{"formula": "near-interface O vacancy in SiO2/GaN(1-100)", "case": "3.5 Å into the amorphous SiO2 from interface 2, at a site bonded to 2 Si", "xc": "HSE06", "remark": "one site in one model", "net spin polarization N↑ − N↓ in charge state +1 [μ_B]": 1, "d(Si–Si), shortest across the vacancy in the +1 charge state [angstrom]": 4.02, "Hirshfeld spin on the main spin-bearing atom, Si, q = +1 [μ_B]": 0.69}
{"formula": "gas-phase dissociation Ge(tBu)Cl3 → GeCl3 + tBu", "xc": "PBE0-D3(BJ)//ωB97X-D3(BJ)", "remark": "not checked against measurements", "BDE at 0 K [eV]": 2.95}
{"formula": "Mo6 cluster adsorbed on clean RuO2(110)", "case": "lowest form found, unreacted with the surface", "xc": "r2SCAN+rVV10", "remark": "this method missed its lab check; a larger cell may hold a lower, longer shape; rests on an intact structure that is metastable against reacting with the surface; the slab's magnetism may be an artefact; the heaped form may be barely stable, or a saddle", "binding energy per atom relative to isolated adatoms (positive = bound) [eV]": 0.83, "single-atom removal energy, referenced to an isolated adatom on the surface [eV]": -0.03, "energy per atom relative to the bulk metal [eV]": 0.86, "energy released per atom on forming the adsorbed cluster from free gas-phase atoms (positive if exothermic) [eV]": 5.12, "fragmentation energy into adsorbed clusters of 3 and 3 atoms [eV]": -0.50}
{"formula": "Al3Nb", "sg": "I4/mmm", "case": "Ru on Al's site, the 4d Al site, D022 structure", "xc": "RPBE + defect scattering theory", "remark": "not checked against measurements; only the initial slope, as a whole at.% may add far less; may not be converged with the cell's size", "Δρ0,avg/c in the dilute limit [μΩ cm per at.%]": 332}
{"formula": "amorphous Al2O3 with 7.2 OH per nm²", "case": "reaction O-H* + MoO2Cl2 → O-MoO2Cl* + HCl at a full inhibitor layer of HCOOH (bound by HCOOH + OH* → CHO2* + H2O; 4.5 per nm²), 1.11 nm² cell", "xc": "HSE06-D3(BJ)//r2SCAN+rVV10", "remark": "not checked against measurements; an unconfirmed saddle; one patch of a glass that a learned potential made; the slab has a lower form", "transition-state energy relative to the separated reactants [eV]": 0.60, "activation barrier from the adsorbed state [eV]": 1.70}
{"formula": "a-InGaZnO4 obtained at a quenching rate of 270 K ps⁻¹", "case": "Zn atom (with a share of the trapped electrons; neighbours O at 1.99, 2.12 and 2.15 Å; nearest metal Zn at 2.50 Å; 1.81 Å from the defect) at an O vacancy holding one H (charge -1; as H on metal; the missing O was bonded to 1 In, 1 Ga and 2 Zn; nearest metals Zn at 1.7 Å, Zn at 1.8 Å, Ga at 1.8 Å, In at 2.6 Å and Zn at 3.3 Å)", "xc": "r2SCAN", "remark": "a learned potential made the glass; it may ionize in a larger cell; metals trap two of the electrons, and in HSE06 such forms are almost never as stable as charge +1", "ns(defect) − ns(no defect) within the same atom's sphere": 0.09}
{"formula": "aq. reaction producing GeH3(OH) + GeCl2(OH)2 from HCl + GeCl(OH)2(OGeH3)", "case": "undissociated molecules at 1 mol/L in pure water, no explicit solvent", "xc": "ωB97M-V/C-PCM//B3LYP-D4", "remark": "checked against only a few measurements", "free-energy change ΔG from reactants to products at 25 °C [kJ mol⁻¹]": -19.0}
{"formula": "rutile TiO2 with 4 Ga for Ti and 4 Ta for Ti in 8 formula units", "case": "lowest arrangement found, stress-free, space group P-421m, the ideal rutile cell's axes a ≤ b, single domain at 0 K and fixed strain", "xc": "LDA", "remark": "the same calculation in r2SCAN+rVV10 missed its lab check; undoped rutile TiO2 comes out much too soft", "mean zero-frequency dielectric permittivity ε(0)": 30.5, "εs along a": 34.0, "b-axis static dielectric constant": 34.0, "static dielectric constant along c": 23.6}
{"formula": "the reaction TiCpCl3(g) + 5 AlH3(N(CH3)3)(g) → Al3Ti(s) + AlCp(g) + AlCl3(g) + 5 N(CH3)3(g) + 15/2 H2(g)", "xc": "rev-vdW-DF2", "remark": "this method missed its lab check, putting depositions too far uphill", "electronic contribution to the reaction energy [eV]": 1.06, "Gibbs reaction energy at 200 °C, all gases at 1 bar each [eV]": -4.19, "Gibbs reaction energy at 300 °C, all gases at 1 bar each [eV]": -5.20, "Gibbs reaction energy at 400 °C, all gases at 1 bar each [eV]": -6.22}
{"formula": "ScI3", "sg": "R-3", "xc": "rev-vdW-DF2", "cell volume per atom [Å³ per atom]": 38.1}
{"formula": "AlN(0001) with 0.75 ML NH2 + 0.25 ML NH3 on the surface Al atoms", "case": "reaction N-H* + MoCl5 → N-MoCl4* + HCl, 1.00 nm² cell", "xc": "HSE06-D3(BJ)//r2SCAN+rVV10", "remark": "not checked against measurements; other bonds change too; the polar slab has an unscreened field", "reaction energy before product desorption, relative to the separated reactants [eV]": -2.67, "E(separated products) − E(separated reactants) [eV]": -2.24, "byproduct desorption energy, E_des [eV]": 0.43}
{"formula": "gaseous BCl2(NMe2)", "case": "name: dichloro(dimethylamino)borane", "xc": "r2SCAN-D4//ωB97X-D3(BJ)", "remark": "not checked against measurements; the ion is at best metastable; a dipole-bound anion wouldn't show in this basis", "adiabatic electron affinity (EA_a) [eV]": -0.43}
{"formula": "single F-for-O substitution in an amorphous oxide with cation composition In:Ga:Zn = 1:1:4", "case": "at an O site originally bonded to Ga at 1.82 Å, Zn at 1.90 Å, Zn at 1.94 Å, Fermi level at the conduction band minimum, against ½F2 and ½O2", "xc": "DD-PBE0", "remark": "a learned potential made the glass; not checked against measurements; one site in one model", "energy of formation for charge state +1 [eV]": -0.04, "energy of formation for charge state -1 [eV]": -0.03}
{"formula": "gas-phase dissociation Mo(NtBu)Br⁻ → MoBr + NtBu⁻", "xc": "ωB97M-V//ωB97X-D3(BJ)", "remark": "not checked against measurements", "dissociation energy D_0 [eV]": 5.58}
{"formula": "hexagonal La2O3", "sg": "P-3m1", "case": "vacant La site (Va_La), net spin 1 μB at charge 0 and 0 μB at charge -1, in a metastable form at charge 0", "xc": "HISS", "remark": "the same atoms are lower as another defect", "mass-weighted atomic displacement between the relaxed 0 and -1 charge states [amu^½ Å]": 3.82, "largest single-atom relaxation between charge states 0 and -1 [angstrom]": 0.30}
{"formula": "the aqueous cleavage of the Zn-O bond of Zn(OH)(H2O)2-OSn(OH)3 (a cluster model of an oxide of In, Ga, Zn or Sn, such as IGZO or ITO) by oxalic acid", "case": "3 further explicit waters, etchant at 1 mol/L, a path on which the metal first binds the new group", "xc": "ωB97M-V/SMD//B3LYP-D4", "remark": "this method missed its lab check; the vibrations don't confirm a saddle; the metal has fewer neighbors than in many solids, so may react far more easily than its film; the metal may hold too few waters; ωB97M-V's barriers on metals are below measured ones; forms with a further bridge, which can be much lower, were left out", "ΔG‡ at 25 °C (maximum rise in G from the reactants or any prior minimum) [kJ mol⁻¹]": 49.9, "log10 of the reaction rate per bond in 1/s from the Eyring equation at 25 °C with 1 M etchant": 4.1}
{"formula": "single cobalt atom on free-standing graphene with a C monovacancy under a 4% biaxial tensile strain", "xc": "r2SCAN+rVV10", "remark": "this method missed its lab check", "binding energy at the global-minimum site with respect to the free atom, positive if bound [eV]": 7.80, "energy at the penetration transition state, referenced to the free atom [eV]": -6.24, "lowest-energy-site energy with respect to bulk cobalt [eV]": -2.91, "transition-state energy for passing through the sheet, relative to bulk Co [eV]": -1.35, "most favourable site energy, adatom on the perfect sheet taken as zero [eV]": -6.65, "transition-state energy of through-layer migration, adatom on the pristine layer as reference [eV]": -5.08}
{"formula": "borophosphosilicate glass with a 3:2:14 molar ratio of boron to phosphorus to silicon (model composition Si28B6P4O75)", "case": "one triplet O2 molecule, at one cell's bottleneck, in a ring of 7 Si, 1 B, 3 P and 11 O atoms, centred 2.42 Å from the nearest atom of the undisturbed glass, closest contact O to O 2.57 Å", "xc": "r2SCAN+rVV10", "remark": "the glass is a bond-switching model; the search can miss sites where the gas takes an electron or reacts", "jump length across the barrier [angstrom]": 4.7, "maximum host-atom displacement between the endpoints of the migration step [angstrom]": 0.5, "diffusion barrier of that individual hop from its less stable site, with coarser settings [eV]": 0.28, "diffusion barrier of that individual hop from its more stable site, with coarser settings [eV]": 0.45}
{"formula": "amorphous 3:2:1 indium-gallium-zinc oxide", "case": "O atom (neighbours Ga at 1.82 Å (which has 4 O), In at 2.11 Å (6 O), In at 2.21 Å (4 O); 2.77 Å from the defect) at interstitial H (charge -1; as H on metal; nearest metals In at 1.7 Å, Zn at 2.8 Å, In at 3.1 Å, Ga at 3.2 Å and Ga at 3.2 Å)", "xc": "r2SCAN ΔSCF", "remark": "not checked against measurements; a learned potential made the glass; usually not the lowest form at this charge; without the cell's charged background, about 0.2 eV higher per unit of positive charge", "oxygen 1s core-level binding energy minus its mean value in the film without defects [eV]": -0.55}
{"formula": "amorphous 1:3:6 indium-gallium-zinc oxide", "case": "O atom (bonded to 2 Ga; 3.86 Å from the defect) at an O vacancy holding one H (charge -1; as H on metal; the missing O was bonded to 2 Ga and 1 Zn; nearest metals Ga at 1.8 Å, Zn at 2.0 Å, Ga at 2.4 Å, Zn at 2.5 Å and Zn at 3.1 Å)", "xc": "HSE06 on r2SCAN geometries", "remark": "such values missed their lab check; a learned potential made the glass; it may ionize in a larger cell; metals trap two of the electrons, and in HSE06 such forms are almost never as stable as charge +1; the sign means little, as η is near 1", "nuclear quadrupole coupling constant C_Q of ¹⁷O [MHz]": -5.33}
{"formula": "gaseous PCl2(NCO)", "case": "name: dichloro(isocyanato)phosphine", "xc": "ωB97X-D3(BJ)", "zero-point energy [eV]": 0.480, "min. harmonic vib. freq. [1/cm]": 11, "highest normal-mode frequency (harmonic) [1/cm]": 2369}
{"formula": "InP(100)-(2×2), ending in P dimers with one H each", "case": "etch step *PH + HBr(g) → Br (on 2 In) + *PH-H (HBr splitting its H-Br bond), 1.39 nm² cell", "xc": "ωB97M-V//r2SCAN+rVV10", "remark": "not checked against measurements", "activation energy from the adsorbed state [eV]": 0.68, "transition-state energy relative to the separated reactants [eV]": 0.35, "activation energy of the reverse reaction [eV]": 1.63}
{"formula": "the reaction Mo(CH2CHCHCH2)* → Mo* + CH2CHCHCH2* on Mo(110)", "xc": "r2SCAN+rVV10//rev-vdW-DF2", "remark": "this method puts whole depositions too far uphill", "ΔEr (each adsorbed species calculated separately) [eV]": 0.04}
{"formula": "monoclinic ZrO2", "sg": "P21/c", "case": "H at an interstitial site neighboring a C-on-O substitution (H_i–C_O), in its lowest form at each charge", "xc": "HSE06", "remark": "not checked against measurements", "change in charged-state formation energy at EF = VBM, q = -1, hydrostatic ΔV/V = -1.5% [meV]": 140, "change in charged-state formation energy at EF = VBM, q = -1, hydrostatic ΔV/V = +1.5% [meV]": -118, "formation enthalpy change of the defect in charge state -1 with -2% equibiaxial strain in the (001) plane, Fermi energy at the valence-band edge [meV]": 314, "formation enthalpy change of the defect in charge state -1 with +2% equibiaxial strain in the (001) plane, Fermi energy at the valence-band edge [meV]": -234, "ΔEf (q = -1, EF = E_VBM) at -1% strain under uniaxial stress along [100] [meV]": 67, "ΔEf (q = -1, EF = E_VBM) at +1% strain under uniaxial stress along [100] [meV]": -63}
{"formula": "zinc-blende GaP", "sg": "F-43m", "case": "vacant P site (Va_P), charge -1, atom: Ga with 3 P at 2.38 to 2.58 Å and 1 Ga at 2.77 Å, 2.0 Å from the defect", "xc": "PBEsol ΔSCF on r2SCAN geometries", "remark": "such values missed their lab check, which had only other elements", "Ga 2p core-level shift (CLS) referenced to the ideal bulk crystal [eV]": -0.56}
{"formula": "Os", "sg": "P63/mmc", "case": "unsupported 0.86-nm-thick nanosheet with (0001) faces, made, 4 atomic layers, 300 K, current along [11-20]", "xc": "RPBE on rescaled r2SCAN geometries", "remark": "not checked against measurements", "ballistic conductance normalised to width [G₀/nm]": 16.2, "Sharvin conductance per unit cross section GSh/A [×10¹⁵ S/m²]": 1.44, "Sharvin conductance per unit area relative to the bulk value": 1.24, "σ/σ_bulk (same constant τ)": 1.09}
{"formula": "uncoated TiN(100) substrate", "case": "ordered monolayer of the carboxylic acid C3H6O2 (R-COOH → RCOO* + ½ H2, R = ethyl)", "xc": "rev-vdW-DF2", "remark": "this kind of calculation missed its lab check", "energetically most favorable coverage on a per-molecule basis (out of 3.2, 3.74 and 4.48) [molecules/nm²]": 4.48}
{"formula": "CoP2", "sg": "P21/c", "xc": "r2SCAN+rVV10//rev-vdW-DF2", "remark": "not checked against measurements", "free energy of formation from the elements (solid Co + black phosphorus) at 200 °C, harmonic approximation [eV per atom]": -0.514, "free energy of formation from the elements (solid Co + black phosphorus) at 300 °C, harmonic approximation [eV per atom]": -0.507, "free energy of formation from the elements (solid Co + black phosphorus) at 400 °C, harmonic approximation [eV per atom]": -0.499}
{"formula": "electron-induced fragmentation of gas-phase MnO into O⁺, a neutral manganese atom and 2 outgoing electrons", "xc": "ωB97M-V//ωB97X-D3(BJ)", "remark": "not checked against measurements", "minimum energy thermochemically required for the reaction at 0 K [eV]": 17.29}
{"formula": "Cl/Ag(111) with 1.2 Cl atoms nm⁻² adsorbed on the originally clean surface", "case": "removal of one surface atom as Ag(g), 0.86 nm² cell", "xc": "rev-vdW-DF2//r2SCAN+rVV10", "remark": "not checked against measurements; an upper bound", "removal energy at the easiest site found, with any ligands taken from the surface [eV]": 3.20}
{"formula": "first intermediate in the aqueous cleavage of the Si-O bond of Si(OH)F2-OSiH3 (a cluster model of SiO2) by F⁻", "case": "6 further explicit waters, etchant at 1 mol/L, associative path; at this point: adduct", "xc": "ωB97M-V/SMD//B3LYP-D4", "Si-O WBO (bond to leaving group)": 0.65, "partial charge on the central Si from IAO population analysis [e]": 1.99, "intrinsic atomic orbital (IAO) charge of the departing oxygen [e]": -1.01}
{"formula": "HfO2", "sg": "Pca21", "case": "vacancy of O next to a vacancy of O, charge -1, spin 1/2, on the O site with 4 Hf at a mean 2.18 Å and the O site with 4 Hf at a mean 2.18 Å, about C1 symmetry, nucleus: Hf with 6 O at 2.03 to 2.20 Å, 3.32 Å from the atom with the most spin", "xc": "HSE06", "remark": "this charge is never the stable one; the electron may be partly the host's own", "atomic spin population (Voronoi partitioning) [electrons]": 0.041, "local s-channel spin population (PAW-sphere projection) [electrons]": 0.001, "p-orbital spin population in the atom's PAW sphere [electrons]": 0.001, "atomic d spin population ρd (PAW sphere) [electrons]": 0.027}